Computed values

[HSE06 on r²SCAN geometries] GaAs [F-43m], Cr on Ga's site at the As core of the Lomer edge dislocation, Burgers vector 1/2⟨110⟩, line along ⟨110⟩, glide plane (001), core structure: 5/7 ring, one defect per 16.0 Å of line (remark: the same calculation in r2SCAN missed its lab check in Si; may be much too strong, as the cell's other dislocations add to the shear; includes the potential of a charged line, which depends on the cell; the crystal between the cell's cores is strongly sheared): dislocation binding energy of the defect with charge -1, positive if attractive = 1.26 eV
[HSE06 on r²SCAN geometries] Si [Fd3̄m], Lomer edge dislocation with an Ag interstitial, Burgers vector 1/2⟨110⟩, line along ⟨110⟩, glide plane (001), core structure: 5/7 ring, one defect per 15.4 Å of line (remark: the same calculation in r2SCAN missed its lab check; the crystal between the cell's cores is strongly sheared): segregation energy to the dislocation with E_F at VBM + 0.23 eV, sign chosen so that positive means attraction = 1.27 eV, segregation energy to the dislocation with E_F at VBM + 0.93 eV, sign chosen so that positive means attraction = 1.43 eV
[RPBE] Ni [Fm3̄m], 1/2⟨110⟩ edge dislocation with an B interstitial, slip vector 1/2⟨110⟩ on (111), line sense along ⟨112⟩, one defect per 8.7 Å of dislocation length (remark: the same calculation in r2SCAN missed its lab check): dislocation binding energy E_b (E_b > 0 means attraction) = 0.58 eV
[dielectric-dependent r²SCAN hybrid on r²SCAN geometries] SiC [P6₃mc], Cl substituting for C at the Si-core basal-plane 30° Shockley partial, 4H polytype, Burgers vector 1/3⟨1-100⟩, line along ⟨11-20⟩, glide plane (0001), core structure: glide set, with its core atoms paired along the line, one defect per 12.3 Å of line (remark: the same calculation in r2SCAN missed its lab check in Si): dislocation binding energy of the defect with charge +3, positive if attractive = 1.01 eV
[r2SCAN meta-GGA] BN [F4̄3m], V substituting for B at an undissociated screw dislocation, b = 1/2⟨110⟩, u = ⟨110⟩, minimum-energy core found, linear defect density of one per 10.2 Å (remark: this method missed its lab check in Si): dislocation binding energy of the defect with charge 0, positive if attractive = 2.03 eV, dislocation binding energy of the defect with charge +1, positive if attractive = 2.28 eV, dislocation binding energy of the defect with charge -1, positive if attractive = 3.65 eV
[RPBE on PBEsol geometries] Nb [Im-3m], interstitial C at the 1/2⟨111⟩ edge dislocation, Burgers vector 1/2⟨111⟩, line along ⟨112⟩, glide plane (110), one defect per 8.0 Å of line (remark: the same calculation in r2SCAN missed its lab check in other metals): dislocation binding energy E_b (E_b > 0 means attraction) = 0.37 eV
[dielectric-dependent r²SCAN hybrid on r²SCAN geometries] GaN [P6₃mc], Sc_Ga at a perfect a-type screw dislocation in the basal plane, Burgers vector 1/3⟨11-20⟩, line along ⟨11-20⟩, core structure: shuffle set, in the middle of a six-membered ring, one defect per 12.7 Å of line (remark: the same calculation in r2SCAN missed its lab check in Si): dislocation binding energy of the defect with charge 0, positive if attractive = 1.04 eV
[HSE06 on r²SCAN geometries] AlN [P6₃mc], Y_Al at a perfect a-type screw dislocation in the basal plane, Burgers vector 1/3⟨11-20⟩, line along ⟨11-20⟩, core structure: shuffle set, in the middle of a six-membered ring, one defect per 12.4 Å of line (remark: the same calculation in r2SCAN missed its lab check in Si): segregation energy to the dislocation with E_F at VBM + 0.27 eV, sign chosen so that positive means attraction = 2.05 eV, segregation energy to the dislocation with E_F at VBM + 5.28 eV, sign chosen so that positive means attraction = 2.05 eV
[r2SCAN meta-GGA] Ge [Fd-3m], S on Ge's site at the Lomer edge dislocation, Burgers vector 1/2⟨110⟩, line along ⟨110⟩, glide plane (001), core structure: 5/7 ring, one defect per 16.1 Å of line (remark: this method missed its lab check in Si; may be much too strong, as the cell's other dislocations add to the shear; the crystal between the cell's cores is strongly sheared): dislocation binding energy of the defect with charge 0, positive if attractive = 1.39 eV
[HSE06 on r²SCAN geometries] InP [F4̄3m], substitutional O on the P site at the In core of the Lomer edge dislocation, Burgers vector 1/2⟨110⟩, line along ⟨110⟩, glide plane (001), core structure: 5/7 ring, one defect per 16.7 Å of line (remark: the same calculation in r2SCAN missed its lab check in Si; includes the potential of a charged line, which depends on the cell; the crystal between the cell's cores is strongly sheared): dislocation binding energy of the defect with charge +1, positive if attractive = 1.70 eV
[r2SCAN meta-GGA] C [Fd3̄m], nitrogen replacing carbon at the Shockley partial of 90° character, Burgers vector 1/6⟨112⟩, line along ⟨110⟩, glide plane (111), core structure: glide set, with the double-period reconstruction, one defect per 10.1 Å of line (remark: this method missed its lab check in Si): segregation energy to the dislocation with E_F at VBM + 0.01 eV, sign chosen so that positive means attraction = 0.41 eV, segregation energy to the dislocation with E_F at VBM + 3.88 eV, sign chosen so that positive means attraction = 3.03 eV
[GGA-PBEsol] Zr [P63/mmc], Ag on Zr's site at the prismatic ⟨a⟩ edge dislocation, Burgers vector 1/3⟨11-20⟩, line along [0001], glide plane (1-100), one defect per 10.2 Å of line (remark: the same calculation in r2SCAN missed its lab check in other metals): dislocation binding energy E_b (E_b > 0 means attraction) = 0.46 eV
[RPBE on PBEsol geometries] Ta [Im3̄m], Hf replacing Ta at a ⟨100⟩ dislocation of edge character, ⟨100⟩(011) slip system, dislocation line along ⟨011⟩, one defect every 9.3 Å along the dislocation (remark: the same calculation in r2SCAN missed its lab check): dislocation binding energy E_b (E_b > 0 means attraction) = 1.04 eV
[r2SCAN meta-GGA] ZnO [P6₃mc], Cd replacing Zn at an edge-type threading dislocation with an a-type Burgers vector, Burgers vector 1/3⟨11-20⟩, line along [0001], glide plane (1-100), core structure: 8 ring, one defect per 10.4 Å of line (remark: this method missed its lab check in Si): dislocation binding energy of the defect with charge 0, positive if attractive = 0.89 eV
[HSE06 on r²SCAN geometries] AlAs [F4̄3m], Si_As at the Al core of the 90° Shockley partial dislocation, Burgers vector 1/6⟨112⟩, line along ⟨110⟩, glide plane (111), core structure: glide set, with the double-period reconstruction, one defect per 16.1 Å of line (remark: the same calculation in r2SCAN missed its lab check in Si; includes the potential of a charged line, which depends on the cell): segregation energy to the dislocation with E_F at VBM + 0.94 eV, sign chosen so that positive means attraction = 1.01 eV, segregation energy to the dislocation with E_F at VBM + 1.68 eV, sign chosen so that positive means attraction = 0.07 eV
[HSE06 on r²SCAN geometries] ZnS [F4̄3m], Ag_i at the S-terminated core of the 30° Shockley partial, Burgers vector 1/6⟨112⟩, line along ⟨110⟩, glide plane (111), core structure: glide set, unreconstructed, one defect per 15.2 Å of line (remark: the same calculation in r2SCAN missed its lab check in Si; includes the potential of a charged line, which depends on the cell): dislocation binding energy of the defect with charge +1, positive if attractive = 2.22 eV